DFT (r2SCAN) gives the (111) facet of eta-Ti₃NiAl₂N an adsorption energy of Cl by r2SCAN of -3.069 eV.
DFT (r2SCAN) gives LiAlTe₂ in I4̄2d a volume of 30 Å³/atom.
B3LYP gives In₈ZrSi₇O₂₈ in Cm a volume of 13 Å³/atom.
r2SCAN+U predicts that Ca3PdV4(PO4)8 in C2/m (remark: the magnetic order is undecided) has a largest atomic moment of 1.40 μB, a magnetisation of 0.04 T and a lead of parallel spins over the best other order of -9 meV per magnetic atom.
DFT (r2SCAN) predicts that the (101) facet of Zr₆RuO in P1̄ has a surface energy of 1.9 J/m2.
RPBE predicts that the (101) facet of tetrataenite (FeNi) has an adsorption energy of O by RPBE of -0.31 eV, an adsorption energy of CO by RPBE of -1.40 eV and an adsorption energy of O less that of CO by RPBE of 1.09 eV.
the study of a defect (r2SCAN, against HSE06's band edges) predicts that an O monovacancy in ordered Ga₀.₅Al₁.₅O₃ in P1̄ has a mid-gap formation energy of an O vacancy at the oxygen-poor limit of 2.04 eV.
hybrid DFT (HSE06) gives MgCdZn2S4 in I-42m a theoretical least direct gap of 3.26 eV.
DFT (r2SCAN) gives LaMo₂O₆ in P3̄1m a density of 5.71 g/cm³, an energy above competing phases of 113 meV/atom, a cohesive energy of 6.11 eV/atom and a states at Fermi level of 0.06 per eV per atom.
DFT (r2SCAN) gives the (112̄0) facet of RhAuSn₂ in P3̄m1 a surface energy of 1.1 J/m2.
DFT (r2SCAN) gives a Co interstitial in Hf₃Al₃C₅ in P6₃/mmc a volume that one added Co atom takes up of 7.3 Å³.
r2SCAN+rVV10 predicts that LiCuSe₂ in P2₁/c has a density of 4.61 g/cm³, an energy above competing phases of 143 meV/atom and a cohesive energy of 3.27 eV/atom.
DFT (r2SCAN) gives Ba3TlN in C2/m a density of 5.77 g/cm³, an energy above competing phases of -29 meV/atom, a cohesive energy of 3.19 eV/atom and a states at Fermi level of 0.42 per eV per atom.
DFT (r2SCAN) predicts that the (0001) facet of Ti₂VC₂ in R3̄m has a surface energy of 1.8 J/m2.
DFT (r2SCAN) gives LaMgAuP₂ in P3m1 a bulk modulus of 78 GPa.
learned potential, on a structure that it relaxed and DFT didn't predicts that the (101̄0) facet of BaPt₅ in P6/mmm has an adsorption energy of O by a learned potential, on a structure that it relaxed and DFT didn't of 0.69 eV.
hybrid DFT (HSE06) gives CsSnSe3 in P-1 a theoretical least direct gap of 2.20 eV and a theoretical band gap with spin-orbit coupling of 2.06 eV.
DFT (r2SCAN) predicts that ZrBeB in P6̄m2 has a formation energy of -0.6 eV/atom.
r2SCAN+rVV10 gives ReC₄O₄Cl in P2₁/c a net magnetic moment of 0.0 μB/atom.
r2SCAN+rVV10 gives Y4Mg3Zn in P4/mmm a shear modulus of 29 GPa and a Young's modulus of 73 GPa.
the study of doping limits (r2SCAN, against HSE06's band edges) predicts that orthorhombic SrSnO3 in Pnma has a n-type doping limit below the conduction-band bottom of -0.93 eV and a p-type doping limit above the valence-band top of 0.93 eV.
r2SCANh predicts that Mg₄TiN₄ in Cmcm has a theoretical least direct gap of 3.23 eV, a density of 3.08 g/cm³ and an energy above competing phases of 125 meV/atom.
HSE06+D3 gives BaAg2GeS4 in I-42m a theoretical band gap of 1.7 eV. Experimentally, it has a band gap of 2.12 eV (tetragonal).
RPBE predicts that the (112̄0) facet of 10H-ZnS has an adsorption energy of H by RPBE of 1.87 eV.
DFT (r2SCAN) gives BaPd₃Hg₂ in P6/mmm a formation energy of -0.5 eV/atom.
r2SCAN+rVV10 predicts that CdAl₄Sb₄S in R3m has a shear modulus of 29 GPa and a Young's modulus of 74 GPa.
DFT (r2SCAN) gives the (110) facet of Zr₂AlSi in Amm2 a surface energy of 1.8 J/m2.
DFT (r2SCAN) gives Y₄As₂O in I4/mmm a shear modulus of 47 GPa and a Young's modulus of 120 GPa.
DFT (r2SCAN) gives TiCu₂ in Cmcm a volume of 13 Å³/atom.
hybrid DFT (HSE06) gives CaCu₂S₂ in P3̄m1 an energy of the cheapest swap of two unlike atoms of 2.05 eV.
DFT (r2SCAN) gives CaLaAlO₄ in I4mm a volume of 12 Å³/atom.
DFT (r2SCAN) gives the (101) facet of DyNb₂Ga₄ in I4/mmm an adsorption energy of F by r2SCAN of -1.792 eV.